DFT results

ordered Ga0.6Al0.4P (R3m) | hybrid DFT (HSE06) | calculated lowest direct bandgap 2.757 eV